According to PBEsol, Mg2Cu3PtZn6 (Imm2) (remark: doubtful) has a ΔH<sub>mix</sub> relative to MgPt<sub>2</sub>Zn<sub>3</sub> (P6/mmm) and MgCu<sub>2</sub>Zn<sub>3</sub> (P6/mmm) of -9.197 meV atom⁻¹.